{"formula": "Hf(NMe2)4 adsorbed on GaN(10-10), with one F on each top Ga and one H on each top N", "case": "coverage 1.01 per nm², intact", "xc": "ωB97M-V//r2SCAN+rVV10", "remark": "not checked against measurements; at best metastable, as a reacted form is lower in r2SCAN+rVV10", "energy of adsorption, negative when adsorption is favorable [eV]": -1.89}
{"formula": "CH3OH adsorbed on Mo(110) with a precoverage of 7.1 CO nm⁻²", "case": "1.12 nm² cell", "xc": "optB88-vdW//rev-vdW-DF2", "remark": "the same calculation in rev-vdW-DF2 missed its lab check on clean surfaces", "E_ad (negative = bound) [eV]": -1.30, "adsorption energy relative to that on the clean surface (positive = destabilized) [eV]": -0.43}
{"formula": "adsorbed CH4 on a hydroxylated α-Al2O3(0001) slab with 5.1 terminal OH and 5.1 bridging OH per square nanometre", "case": "coverage 0.73 per nm², intact", "xc": "r2SCAN+rVV10", "remark": "not checked against measurements", "energy of adsorption, negative when adsorption is favorable [eV]": -0.16}
{"formula": "SiH2I2 adsorbed on bare GaAs(110)", "case": "coverage 0.74 per nm², intact", "xc": "HSE06-D3//r2SCAN+rVV10", "remark": "the same calculation in r2SCAN+rVV10 missed its lab check; at best metastable, as a reacted form is lower in r2SCAN+rVV10", "energy of adsorption, negative when adsorption is favorable [eV]": -1.21}